Computed values

MoPBr (R3m), sheet, thickness of 4 layers by r2SCAN → density of states within about 0.2 eV of the Fermi level 0.346 states/eV per atom
Ti3CrN4(010) surface (C2/m), slab thickness = 4.4 Å by r2SCAN → density of states within about 0.2 eV of the Fermi level 0.379 states/eV per atom, spin polarisation near the Fermi level 18.30 %, largest spin moment on one atom 2.004 μB
Ni3Sn2Bi2(001) surface (C2/m), slab thickness = 15.6 Å by LDA → density of states within about 0.2 eV of the Fermi level 0.517 states/eV per atom
MoPI (P6_3mc) by r2SCAN → density of states within about 0.2 eV of the Fermi level 0.293 states/eV per atom
TiNiCu(110) surface (I4mm), slab thickness = 4.4 Å by PBE → density of states within about 0.2 eV of the Fermi level 0.907 states/eV per atom
ordered Zr0.5Ti0.5N(110) surface (P4/mmm), slab thickness = 8.9 Å by PBE → density of states within about 0.2 eV of the Fermi level 0.505 states/eV per atom
WCrSi4(100) surface (C2/m), slab thickness = 11.5 Å by PBE (remark: doubtful) → density of states within about 0.2 eV of the Fermi level 0.542 states/eV per atom
rocksalt ScN(001) surface (Fm-3m), slab thickness = 11.2 Å by PBEsol → density of states within about 0.2 eV of the Fermi level 0.015 states/eV per atom